{"formula": "ordered Ba₀.₂₅Sr₀.₇₅Te", "sg": "Pm3̄m, no. 221", "xc": "PBEsol", "mean atomic volume [Å³ per atom]": 37.7}
{"formula": "intermetallic AgMo₃", "sg": "P4/mmm, no. 123", "xc": "PBE", "mean atomic volume [Å³ per atom]": 16.3}